Formula	Symmetry	Functional	Strongest infrared line [cm-1]	Strongest infrared line's intensity [km/mol]	Total infrared intensity [km/mol]	Highest polar longitudinal frequency [cm-1]
MgP2	Pna2_1	r²SCAN	285	169	634	466
MgTe2O5	Pbcn	r²SCAN	404	985	6608	805
CaBaGe	Pnma	r²SCAN	79	192	1009	193
cesium hexafluoroniobate (CsNbF6)	R-3	r²SCAN	593	1282	2325	681
ZnYSbO	P4/nmm	r²SCAN	330	1662	3540	521
Hg3AsS4Br	P6_3mc	r²SCAN	198	801	2147	383
Cr4AlCoS8	F-43m	r2SCAN and HSE06	423	2375	4822	447
sodium tetratitanate (Na2Ti4O9)	C2/m	r²SCAN	477	5622	18695	976
delta-aluminum hydroxide	-	r²SCAN	3225	1101	6496	3614
WZn3N4	I-42m	r²SCAN	702	3778	8136	824
potassium hexabromostannate (K2SnBr6)	P4/mnc	r2SCAN+rVV10 and r2SCAN	217	213	810	236
palladium(II) oxychloride (Pd2OCl2)	I4_1/amd	r²SCAN	601	210	562	647
TaRb3S4	Pnma	r2SCAN+rVV10 and r2SCAN	417	398	1426	450
tungsten tetrachloride (WCl4)	P-1	r2SCAN+U+rVV10 and HSE06	354	299	726	395
Ca2Sb2O2Se3	C2/m	r²SCAN	36	2094	6997	619
ZnMgO2	Pmc2_1	r²SCAN	429	567	2003	671